Computed values

With DFT-r2SCAN, we obtain for CsLiF2 [Cmcm] a magnetic moment of 0.00 μB per atom. With DFT-r2SCAN, we obtain for Ca3AuTl [I4mm] a magnetic moment of 0.00 μB per atom.